Crystal  Symmetry  Case  Method  EA [eV]
β-Ga2Se3  Cc  (010) surface, 12.0 Å film  r²SCAN+D3(BJ)  4.08